Task: estimate the N12 result for Cd3Zn2STe4 (space group R3m).
Answer: energy of formation -0.40 eV/atom

Task: estimate the GGA-PBEsol result for BaMg2S3 (space group P-3m1).
Answer: energy of formation -1.59 eV/atom